Simulation summary

Calculations on beta-MoHg2O4 [P21/c] with r2SCAN+rVV10 yield a volume of 17.4 Å³ per atom. Calculations on Zn2Ba4O [P4/nmm] with GGA-PBEsol yield a shear modulus of 17 GPa and a Young's modulus of 41 GPa.